Computed values

Task: estimate the r2SCAN meta-GGA result for a Co<sub>Ba</sub> center in rhombohedral BTO (R3m, No. 160) (remark: this charge state isn't settled).
Answer: local moment on the Co atom (charge +2, in its PAW sphere) 2.18 μB, local moment on the Co atom (charge 0, in its PAW sphere) 2.61 μB and local moment on the Co atom (charge -1, in its PAW sphere) 2.03 μB